Simulation summary

According to r2SCAN meta-GGA, SmAuGa$_3$ (space group I-4m2) has a total magnetic moment per atom of 1.1 μ_B/atom. According to PBE+D3, RbAu (space group Pm-3m) (remark: doubtful: the gap is so narrow that the bands may be crossed or inverted) has a computed smallest direct gap of 1.530 eV. At the r2SCAN meta-GGA level, rock-salt TiC (space group Fm-3m) (at 3 GPa) shows a DOS within ~0.2 eV of E$_F$ of 0.127 states/eV per atom and a m.p. of 3350 K. As measured, TiC (Fm-3m) at ambient pressure has a melting point of 3100 °C (approximate). At the PBE+D3(BJ) level, AlVAs2I2 (space group Amm2) (-1.5% uniaxial strain along [100]) shows a volume per atom of 25 Å³ per atom. At the DFT (PBEsol) level, ZnTe (space group F-43m) shows a Voigt–Reuss–Hill shear modulus of 24.20 GPa, a Hill-averaged Young's modulus of 62.57 GPa, an elastic constant C$_{11}$ of 71.20 GPa, an elastic constant C$_{12}$ of 39.91 GPa and an elastic constant C$_{44}$ of 32.42 GPa. In experiments on it, the shear modulus is 23.5 GPa, the Young's modulus is 60 GPa (polycrystal, 298 K), the C11 is 71.3 GPa (300 K), the C12 is 40.7 GPa (300 K) and the C44 is 31.2 GPa (300 K). According to HSE06@PBE, a sheet of In$_2$Ga$_2$SSe$_3$ (-1.5% biaxial strain in its plane) (remark: doubtful) has an electron affinity (EA) of 3.7 eV. According to PET-OMAD-S (machine-learned potential), In$_2$GaP$_3$ (space group Cm) (-1% biaxial strain in the (001) plane) has an E$_{strained}$ − E$_{unstrained}$ of 2.126 meV atom⁻¹ and an avg. in-plane stress (+ = tension) of -1.455 GPa. According to DFT (PBE), PdNiGe (space group P6$_3$/mmc) (remark: doubtful: it includes the strain energy of another functional's geometry) has a formation energy from the elements of -0.2 eV per atom. According to r2SCAN meta-GGA, a sheet of H$_2$MnO$_2$ (-1% biaxial strain in its plane) has a total magnetic moment per atom of 1.0 μ_B/atom. At the DFT (PBEsol) level, CoAl$_7$ (space group Pmmm) shows a DOS within ~0.2 eV of E$_F$ of 0.360 states/eV per atom. At the PET-OMat-S+D3(BJ) (machine-learned potential) level, Sr$_2$HfZrO$_6$ (space group P4/mmm) (at 5 GPa) shows a volume per atom of 14 Å³ per atom. At the optB88-vdW level, SrCaZr$_2$O$_6$ (space group P4/mmm) (on the lattice of BaCaZr2O6) shows a computed E$_{gap}$ of 3.3 eV. According to EAM (force field), NiAl (nickel monoaluminide) (space group R-3m) (-0.8% biaxial strain in the (0001) plane) (remark: without LO-TO splitting) has a highest-frequency Γ mode without LO–TO splitting of 374 cm-1. At the DFT (PBE) level, PbCdSSe (space group P3m1) shows a computed E$_{gap}$ of 1.1 eV. According to revPBE, PbSrTi$_2$O$_6$ (space group I-42m) (on the lattice of PbSrSn2O6) (remark: doubtful) has an electron effective mass m* of 0.71 m₀. According to DFT (PBEsol), NaCl-type lanthanum arsenide (-3% biaxial strain in the (001) plane) has a lowest zone-center optical phonon frequency (negative if imaginary) of 101.1 cm-1. According to SevenNet-l3i5 (machine-learned potential), TmMn2B2C (space group I4/mmm) (remark: doubtful: it relaxed to a cell whose proportions differ from the given one's by over 8%) has an elastic constant C$_{44}$ of 16.41 GPa and a ν$_H$ of 0.380. At the DFT (PBEsol) level, MnCr$_2$CoGe$_2$ (space group P3m1) (remark: not the ground state) shows a total magnetic moment per atom of 0.7 μ_B/atom. According to PET-OMat-S (machine-learned potential), Hf3Ta3BC5 (space group Cm) (-1.6% biaxial strain in the (001) plane) has a volume per atom of 12 Å³ per atom. According to DFT-LDA, Ni$_8$SiGe$_3$ (space group P-6m2) has a computed E$_{gap}$ of 0.0 eV. According to SevenNet-l3i5 (machine-learned potential), TiNb$_2$CN$_2$ (space group P3m1) (-1.2% uniaxial strain along [11-20]) has an E$_{strained}$ − E$_{unstrained}$ of 1.366 meV atom⁻¹ and a uniaxial normal stress (compression negative) of -3.432 GPa. According to rev-vdW-DF2, Cu$_2$SeBr$_2$ (space group Pmmm) (on the lattice of Cu2SBr2) has a DOS within ~0.2 eV of E$_F$ of 0.807 states/eV per atom. According to WC, AgAu$_2$Sn (space group F-43m) has a DOS within ~0.2 eV of E$_F$ of 0.266 states/eV per atom and a Fermi-surface average of v$_F$ of 9.259 10⁵ m/s. According to r2SCAN meta-GGA, CoTiF6 (space group Fm-3m) (-4.5% biaxial strain in the (001) plane, other dimensions held) (remark: not the ground state) has an average nearest-neighbor distance of 1.835 Å, a minimum distance from Ti to its nearest neighbors of 1.821 Å and a longest Ti bond length in the first coordination shell of 1.851 Å.